Crystal	Space group	Theory	Remark	Energy relative to the composition-weighted average of Sb4SeTe5 and Sb4STe5 in their C2/m forms [meV per atom]
ordered Sb2Se0.25S0.25Te2.5	P-1	SCAN	doubtful: it includes the strain energy of another functional's geometry	0.523